Computed values

According to DFT (r2SCAN), Y2TiN2 (P2_1/m) has a volume per atom of 16 Å3/atom. According to r2SCAN+rVV10, Cd2AlAsS2 (R3m) has a formation enthalpy of -0.5 eV atom⁻¹. According to an optimally tuned hybrid (PBE-based), CaF2 (Pnma) has a calculated direct–fundamental bandgap difference (optimally tuned hybrid functional) of 0.00 eV, an optimally tuned short-range exact-exchange fraction of 44.0 % and a second central moment of the Wannier function used in the tuning procedure of 0.64 Å². At the r2SCAN+U level, Cu2VO3 (P-62c) shows a volume per atom of 11 Å3/atom. At the r2SCAN+rVV10 level, SrGa2BiAs (Pm) shows a calculated energy gap of 0.0 eV. According to DFT (r2SCAN), TiVSi4 (P6_422) has a volume per atom of 13 Å3/atom. At the DFT (r2SCAN) level, LaAu3Zn5 (P4/mmm) shows a net magnetization of 0.0 Bohr magnetons per atom. At the DFT (r2SCAN) level, YIrC2 (Amm2) shows a formation enthalpy of -0.4 eV atom⁻¹. At the DFT (r2SCAN) level, Ba2LaRuNb4O15 (P4/mbm) shows a shear modulus of 87 GPa and a Young's modulus E of 223 GPa. According to DFT (r2SCAN), LiAgSn2F10·2H2O (P1) has a formation enthalpy of -2.1 eV atom⁻¹. At the DFT (r2SCAN) level, CaY2O4 (I-42d) shows a shear modulus of 50 GPa and a Young's modulus E of 132 GPa. According to r2SCAN+DMFT at 600 K, paramagnetic, Ba3Fe2Sc2Ge2O5 (I4/mmm) (double counting: following, bands: r2scan, kelvin: 600) has a paramagnetic DMFT band gap of 0.0 eV, a DMFT persistent local moment of 2.33 μB and a DMFT instantaneous local magnetic moment of 2.73 μB. According to DFT (r2SCAN), FeRu3Al2 (P-3m1) has a bulk modulus B of 227 GPa. According to r2SCAN+rVV10, Ti3NbAs5 (C2/m) has a theoretical density of 6.24 g cm⁻³, a signed distance to the hull of all other phases (positive above) of 63 meV/atom, an E_coh of 4.96 eV atom⁻¹ and a Fermi-level density of states of 0.40 per eV per atom. At the DFT (r2SCAN) level, Fe6NiIr3 (R3m) shows a net magnetization of 2.2 Bohr magnetons per atom. According to r2SCAN+rVV10, Bi2Cd2Mn3In4Te8 (Pmm2) has a formation enthalpy of -0.4 eV atom⁻¹. At the r2SCAN+U level, MnFe3Rh4O12 (P-6m2) shows a stabilisation energy of the lowest-energy order found (collinear or non-collinear) with respect to the candidate's own magnetic order of 19.6 meV per magnetic atom, an energy gain of noncollinear order at fixed geometry of 20.9 meV per magnetic atom, a spin-spin angle θij of the nearest noncollinear pair of 120 deg, a noncollinear (NCL) energy gain ΔE vs. the lowest collinear (CL) state of 18.6 meV per magnetic atom, a noncoplanar stabilization energy relative to the most stable coplanar or collinear spin configuration of 0.0 meV per magnetic atom and an energy gain of the most stable spin configuration, collinear or otherwise, over ferromagnetic alignment of 218 meV per magnetic atom. At the DFT (r2SCAN) level, InWO (P-3) shows a theoretical density of 10.18 g cm⁻³, a signed distance to the hull of all other phases (positive above) of 82 meV/atom, an E_coh of 5.37 eV atom⁻¹ and a Fermi-level density of states of 0.30 per eV per atom. According to DFT (PBEsol), Ti2NbAl2 (Pmn2_1) has a net magnetization of 0.0 Bohr magnetons per atom. According to DFT (r2SCAN), paolovite (Pd2Sn) has a negative of the reaction energy (−ΔEr) with solid S of 0.48 eV per S atom and a relative mass increase Δm/m0 for the first S uptake step of 19.3 %. At the r2SCAN+DMFT at 600 K with a fixed double counting level, Cr3CAs (Cmcm) (double counting: fixed, bands: r2scan, kelvin: 600) shows a smaller of the magnetic-ion shares of the valence and conduction band edge states in DMFT, taken as 0 when no gap exists or a wide band sets it of 0.00 %. According to r2SCAN+U+rVV10, Cr2SnSe5 (Cmc2_1) has a net magnetization of 0.0 Bohr magnetons per atom. According to DFT (r2SCAN), LaCmAu2 (Amm2) has a calculated energy gap of 0.0 eV. At the DFT (r2SCAN) level, Zn4SiN4 (P2_1/m) shows a theoretical density of 5.54 g cm⁻³, a signed distance to the hull of all other phases (positive above) of 26 meV/atom and an E_coh of 3.72 eV atom⁻¹. According to r2SCAN+rVV10, MgAl2Te4 (I-4) has a volume per atom of 32 Å3/atom. At the DFT (r2SCAN) level, Be5CN2 (R-3m) shows a theoretical density of 2.35 g cm⁻³, a signed distance to the hull of all other phases (positive above) of 119 meV/atom and an E_coh of 5.27 eV atom⁻¹. According to r2SCAN+U, Sr3Cr2O7 (I4/mmm) has a bulk modulus B of 151 GPa. According to r2SCAN+rVV10, ZnTi2GeS6 (Pm) has a formation enthalpy of -1.1 eV atom⁻¹. At the r2SCAN+U level, La7LuCu6O21 (R-3) shows a volume per atom of 12 Å3/atom. According to hybrid DFT (HSE06), Li2GeS3 (Cmc2_1) has a calculated energy gap of 3.5 eV. At the r2SCAN+rVV10 level, the (110) Cs8CrO5(N3)3F surface (P1) (non-spin-polarized) (remark: perhaps lowered by a distortion) shows a surface energy of 0.3 J/m². At the DFT (r2SCAN) level, 6H-SiC shows a bulk modulus B of 228 GPa. When SiC (P63mc) is measured, the bulk modulus is 216.5 GPa (6H, ultrasonic).